Simulation summary

IrRuMgGe in F-43m, #216, neutral Ru-on-Ir antisite (RuIr), 32-atom host supercell, chemical potentials taken from the elemental phases / optB88-vdW (remark: doubtful: it includes the strain energy of another functional's geometry) / formation energy: 0.65 eV
ZrPtZnIn, (110) film, about 9 Å thick, with Al for the outermost In / HSE06 / ionisation energy: 4.44 eV
AlIn4As5 in I-4, #82 / PBEsol / formation energy from the elements: -0.24 eV per atom
ScHfRuCo in F-43m, (110) surface, 8.9 Å film / PBEsol / WF: 4.26 eV
PtYCa2Sr in P4/mmm, #123, neutral Ca-on-Y antisite (CaY), cell size N_atoms = 30 / r2SCAN / mean radial displacement of the defect's first coordination shell (positive outward): 0.060 Å / largest displacement magnitude among host-lattice atoms: 0.060 Å
TiCu4Al in Cmmm / r2SCAN / formation energy from the elements: -0.22 eV per atom
Ge5S2Se2Te in Cm / r²SCANh / computed width of the largest electronic gap close to EF: 0.574 eV / computed ε(lowest unoccupied) − ε(highest occupied): 0.574 eV
InZn3Ca4 in I4/mmm, #139, (100)-oriented surface, 13.0-Å-thick slab / LDA / WF: 2.52 eV
dhcp FeH, (11-20)-oriented surface, 6.5-Å-thick slab / HISS / computed band-gap energy: 0.00 eV
1T-TiS2 in P-3m1, Sb substituting for S, 1 in 18 / r2SCAN (remark: doubtful: it includes the strain energy of another functional's geometry) / substitution energy E_sub: 2.44 eV
Al3GaN3As in Pm, #6 / PBEsol / volume per atom: 13.2 Å³/atom
SrIn6Ga2 in P4/mmm / r2SCAN / length of lattice vector a: 4.566 Å / c-axis length: 11.04 Å
V2Sc2O7 in C2/m, #12, (010)-oriented surface, 13.3-Å-thick slab / r²SCAN+D3(BJ) / magnetic moment per atom: 0.18 μ_B/atom
CoCaF4 in I4_1/a, #88 / r2SCAN / volume per atom: 12.5 Å³/atom
La5Si2Sb in Fmmm, #69, Ga substitutional on Si (GaSi), 1 of 8 replaced / HSE06 (remark: doubtful: this method may have relaxed the cell to another structure than the given one) / substitution energy E_sub: 0.08 eV
Hf2Ru6C in Fm-3m, neutral Hf vacancy, 36-atom cell, from the pure elements / TM (remark: doubtful: it includes the strain energy of another functional's geometry) / formation energy: 6.54 eV
AlIn5P3Sb3 in Cm, #8, Bi substitutional on Sb (BiSb) (next to 4 In), 1 of 9 replaced / HSE06 (remark: doubtful: it includes the strain energy of another functional's geometry) / substitution energy E_sub: 0.49 eV
Ga4Se3S in Pmc2_1, #26, Br substitutional on Se (BrSe) (site 3 of 3), 1 of 12 replaced / r²SCAN+rVV10 / computed width of the largest electronic gap close to EF: 0.888 eV / computed ε(lowest unoccupied) − ε(highest occupied): 0.000 eV
PtNbS3Se in Pm, #6 / PBEsol+DMFT / largest long-lived d-shell local moment in the paramagnetic state: 0.137 Bohr magnetons / maximum equal-time d-shell moment: 1.671 Bohr magnetons / effective mass enhancement: 1.069
MgPdAuZn in F-43m, (110) surface, 8.8 Å film / LDA / computed band-gap energy: 0.00 eV
NiVGe in Pnma, #62, (110)-oriented surface, 7.7-Å-thick slab / HSE06 / DOS within ~0.2 eV of EF: 0.460 states/eV per atom
UB2C in Pmma, #51 / r²SCAN+D4 / DOS within ~0.2 eV of EF: 1.062 states/eV per atom
BiKTe2 in R-3m, #166, (10-10)-oriented surface, 6.5-Å-thick slab / PBEsol+D3(BJ) / computed band-gap energy: 0.00 eV
Sn2HfSiO8 in Immm, #71, neutral Sn vacancy (VSn), 24-atom host supercell, chemical potentials taken from the elemental phases / SevenNet-0 (machine-learned potential) / formation energy: 10.12 eV